free-standing monolayer SnO | rev-vdW-DF2 (remark: such values missed their lab check) | VBM w.r.t. vacuum -5.58 eV
diamond(100)-(2×1), with one H on each dimer atom | r2SCAN+rVV10 (remark: a thin slab's edges, which may be those of its other face) | valence band edge energy on the absolute vacuum scale -4.39 eV
free-standing monolayer MoS2 (2H) under 2% biaxial tension | HSE06 (remark: such values missed their lab check) | VBM w.r.t. vacuum -6.28 eV
free-standing monolayer SnSe (puckered) | dielectric-dependent range-separated hybrid r2SCAN (remark: such values missed their lab check) | VBM w.r.t. vacuum -5.08 eV